Calculated properties

DFT-PBEsol gives Ge4HfMo (C2/m) a volume per atom of 16.1 Å³ per atom.